Simulation summary

C2VZr (P-6m2)
functional: GGA-PBEsol
density: 5.422 g/cm³
mean distance to the nearest neighbour: 2.120 Å
lattice constant a: 3.672 Å
lattice constant c: 4.360 Å
mean distance from the Zr site to its 5 nearest neighbours: 2.144 Å